Computed values

formula; symmetry; case; method; remark; a_iso(⁹¹Zr) [MHz]
monoclinic ZrO2; P21/c; Cl on O's site next to Hf on Zr's site, charge 0, spin 1/2, on the O site with 3 Zr at a mean 2.09 Å, about C1 symmetry, nucleus: Zr with 7 O at 2.06 to 2.30 Å, 3.3 Å from the atom with the most spin; PBEsol on HSE06 geometries; "hardly checked against measurements for such a metal; much of the isotropic part may be the PAW potential's error; the isotropic part is numerically unsure by about 3 MHz; the orbital term is left out, and may be large; the isotropic part lacks core polarization"; 3.75